Computed values

1. TaBeB (P42mc): r2SCAN ΔE_f -0.7 eV atom⁻¹